First-principles data

MgNbCo2(1 1 0) surface in P4/mmm, #123, 6.4 Å thick film by DFT-PBEsol => specific surface energy 1.9 J/m^2